## complex of one oxygen vacancy and 2 fluorine atoms near the interface of orthorhombic-phase Hf0.5Zr0.5O2(100) on amorphous Al2O3, 0.0 Å deep in a-Al2O3, measured from interface 1
HISS results
remark: one site in one model; shallow levels aren't counted; includes a wider rearrangement of the stack
stable charge with the Fermi level at the VBM of orthorhombic Hf0.5Zr0.5O2: 2 e
stable charge with the Fermi level at the CBM of orthorhombic Hf0.5Zr0.5O2: -2 e

## an O vacancy with added F near the interface of orthorhombic Hf0.5Zr0.5O2(100) on amorphous SiO2, 1.8 Å into the orthorhombic Hf0.5Zr0.5O2 from interface 1
HSE06 results
remark: one site in one model; shallow levels aren't counted
stable charge with the Fermi level at the VBM of orthorhombic Hf0.5Zr0.5O2: 1 e
stable charge with the Fermi level at the CBM of orthorhombic Hf0.5Zr0.5O2: 0.00 e